According to DFT-r2SCAN, KGdRu₃GeSi₂ in P4/nmm has a formation energy from the elements of -0.66 eV/atom.

According to DFT-r2SCAN, Ca3TiO5 in P4/mmm has a formation energy from the elements of -3.26 eV/atom.

According to DFT-r2SCAN, PtZr₂N₂ in P3̄m1 has a formation energy from the elements of -1.39 eV/atom.

According to DFT-r2SCAN, Nb2WC3 in P-62m has a formation energy from the elements of -0.17 eV/atom.

At the DFT-r2SCAN level, YCo₄Ga in Cmmm shows a formation energy from the elements of -0.24 eV/atom.

According to DFT-PBEsol, Ba₂PtAu₂ in Cmcm has a formation energy from the elements of -0.66 eV/atom.

At the r2SCAN+rVV10 level, Bi₂SF₄ in C2/m shows a formation energy from the elements of -2.09 eV/atom.

At the DFT-r2SCAN level, Cr₅N₆ in P6₃/mcm shows a formation energy from the elements of -0.57 eV/atom.